Computed values

When neutral Sb on the Bi site in kyawthuite (bismuth antimonate) (36-atom cell, from the pure elements) is calculated with DFT-PBEsol, the formation energy is -0.06 eV. We ran r²SCAN+D3(BJ) on neutral Ga on the P site in zinc-blende gallium(III) phosphide (F-43m) (32-atom cell, P-rich) (remark: doubtful: it includes the strain energy of another functional's geometry) and found that its formation energy is 4.10 eV. When the neutral Ta vacancy in WTaS$_4$ (P-6m2) (24-atom cell, from the pure elements) is calculated with rev-vdW-DF2, the formation energy is 5.34 eV. When the neutral Hf vacancy (4-fold site) in Hf$_2$CoAuSn$_2$ (R3m) (24-atom cell, from the pure elements) is calculated with MACE-MPA-0+D3(BJ) (machine-learned potential), the formation energy is 2.65 eV.